Simulation summary

Crystal; System; Method; Remark; O self-force constant along the softest principal axis [eV/Å²]; Middle eigenvalue of the on-site force-constant matrix of O [eV/Å²]; Maximum principal value of the onsite force-constant tensor Φ_ii of the oxygen atom [eV/Å²]
w-InN; O interstitial, defect charge +1, spin magnetic moment 1 μ_B; r²SCAN; rough, as an atom is too loosely held to be harmonic; 1.6; 11.6; 35.4